formula; case; functional; remark; thermochemical threshold at 0 K [eV]
electron-induced cleavage of a free HfCl4(CO) molecule into neutral HfCl4, the CO⁺ fragment ion and 2 outgoing electrons; -; PBE0-D3(BJ)//ωB97X-D3(BJ); not checked against measurements; 14.26
gas-phase dissociative ionization e⁻ + BH2Ph → BH2⁺ + Ph + 2 e⁻; -; ωB97M-V//ωB97X-D3(BJ); not checked against measurements; 13.36
gas-phase electron-impact dissociative ionization InH2Cl + e⁻ → Cl⁺ + InH2 + 2e⁻; -; r²SCAN-D4//ωB97X-D3(BJ); not checked against measurements; 17.19
dissociation of an isolated WFCl4 molecule into WCl4 and F⁻ upon capture of a free electron; -; ωB97M-V//ωB97X-D3(BJ); not checked against measurements; 0.90
gas-phase electron-impact dissociative ionization OsCl3 + e⁻ → Cl⁺ + OsCl2 + 2e⁻; -; CCSD(T)//ωB97X-D3(BJ); not checked against measurements; 15.88
the gas-phase dissociative ionization e⁻ + GeH2Cl2 → GeHCl2⁺ + H + 2 e⁻; -; CCSD(T)//ωB97X-D3(BJ); not checked against measurements; 11.62
gas-phase electron-impact dissociative ionization e + ZrOBr2 → ZrBr2⁺ + O + 2e; -; CCSD(T)//ωB97X-D3(BJ); not checked against measurements; 14.90
gas-phase DEA reaction SF3 + e⁻ → SF2⁻ + F; -; CCSD(T)//ωB97X-D3(BJ); not checked against measurements; 0.87
gas-phase electron-impact dissociative ionization InH3(PH3) + e⁻ → H⁺ + InH2(PH3) + 2e⁻; -; B2GP-PLYP-D3(BJ)//ωB97X-D3(BJ); not checked against measurements; 16.60
gas-phase dissociative attachment (e + GeF3(NH2) → NH2⁻ + GeF3); -; CCSD(T)//ωB97X-D3(BJ); not checked against measurements; 3.27
gas-phase electron-impact dissociative ionization e + AsOF → AsO⁺ + F + 2e; -; r²SCAN-D4//ωB97X-D3(BJ); not checked against measurements; 13.36
gas-phase ion-pair process e⁻ + GeCl2(OH) → GeCl2⁺ + OH⁻ + e⁻; -; CCSD(T)//ωB97X-D3(BJ); not checked against measurements; 10.60
gas-phase dissociative electron attachment e⁻ + WCl5(PMe3) → WCl4(PMe3)⁻ + Cl; -; B2GP-PLYP-D3(BJ)//ωB97X-D3(BJ); not checked against measurements; 0.83
gas-phase dissociative electron attachment e⁻ + RuEt(CO) → RuEt⁻ + CO; -; CCSD(T)//ωB97X-D3(BJ); not checked against measurements; 1.56
gas-phase ion-pair dissociation e⁻ + SnF2 → SnF⁺ + F⁻ + e⁻; -; ωB97M-V//ωB97X-D3(BJ); not checked against measurements; 9.11
gas-phase ion-pair dissociation e⁻ + YCl2Br → YClBr⁺ + Cl⁻ + e⁻; -; PBE0-D3(BJ)//ωB97X-D3(BJ); not checked against measurements; 8.27
dissociative attachment of a free electron to an isolated IO molecule producing O and I⁻; -; B2GP-PLYP-D3(BJ)//ωB97X-D3(BJ); not checked against measurements; -0.88
the gas-phase dissociative electron attachment e⁻ + SiBr3 → SiBr2⁻ + Br; -; r²SCAN-D4//ωB97X-D3(BJ); not checked against measurements; 0.90
gas-phase dissociative attachment (e + V(NH2)4 → NH2⁻ + V(NH2)3); -; B2GP-PLYP-D3(BJ)//ωB97X-D3(BJ); not checked against measurements; 2.80
gas-phase dissociative electron attachment e⁻ + TeCl(SMe) → Te(SMe)⁻ + Cl; -; r²SCAN-D4//ωB97X-D3(BJ); not checked against measurements; 0.79
dissociation of an isolated TaO2Cl molecule into TaO2 and Cl⁻ upon capture of a free electron; -; B2GP-PLYP-D3(BJ)//ωB97X-D3(BJ); not checked against measurements; 1.05
gas-phase ion-pair process e⁻ + TiCl3(OH) → TiCl3⁺ + OH⁻ + e⁻; -; ωB97M-V//ωB97X-D3(BJ); not checked against measurements; 11.66
gas-phase dissociative ionization e⁻ + MeCp → C6H6⁺ (SMILES CC1=CC=C[C]1) + H + 2 e⁻; parent molecule: methylcyclopentadienyl radical; CCSD(T)//ωB97X-D3(BJ); "not checked against measurements; a ground state's spin is unsure"; 13.08
the gas-phase dissociative electron attachment e⁻ + SiH(CF3) → SiH⁻ + CF3; -; CCSD(T)//ωB97X-D3(BJ); not checked against measurements; 1.80
the gas-phase dissociative ionization e⁻ + InH3(C2H4) → InH3⁺ (as loosely held pieces) + C2H4 + 2 e⁻; -; ωB97M-V//ωB97X-D3(BJ); not checked against measurements; 9.98
the gas-phase dissociative ionization e⁻ + Mo(cod)(CO) → Mo(CO) + cod⁺ + 2 e⁻; cod: 1,5-cyclooctadiene; PBE0-D3(BJ)//ωB97X-D3(BJ); "not checked against measurements; the double hybrid and the other functionals disagree"; 11.13
gas-phase dissociative ionization e⁻ + SnCl4(PMe3) → SnCl4 + PMe3⁺ + 2 e⁻; -; B2GP-PLYP-D3(BJ)//ωB97X-D3(BJ); not checked against measurements; 8.69
gas-phase ion-pair formation e⁻ + SbCl2(NMe2) → SbCl(NMe2)⁺ + Cl⁻ + e⁻; -; ωB97M-V//ωB97X-D3(BJ); not checked against measurements; 6.77
Xe⁺ + F + 2e⁻ channel of gas-phase XeF electron ionization; -; PBE0-D3(BJ)//ωB97X-D3(BJ); not checked against measurements; 12.38
the gas-phase dissociative ionization e⁻ + Fe(C2H4)(CO)3 → Fe(CO)3 + C2H4⁺ + 2 e⁻; -; r²SCAN-D4//ωB97X-D3(BJ); "not checked against measurements; a ground state's spin is unsure"; 11.48
dissociation of an isolated SiH2ClBr molecule into SiHClBr and H⁻ upon capture of a free electron; -; CCSD(T)//ωB97X-D3(BJ); not checked against measurements; 3.15
gas-phase dissociative ionization e⁻ + MgMe(OH) → MgMe + OH⁺ + 2 e⁻; -; PBE0-D3(BJ)//ωB97X-D3(BJ); not checked against measurements; 17.43